Computed values

compound, space group, functional, result
UV(BO₃)₂, R-3, r2SCAN+U, B0 148 GPa
Hf₃Ta₂Si₃B, P6₃/mcm, r²SCAN, formation enthalpy -0.8 eV per atom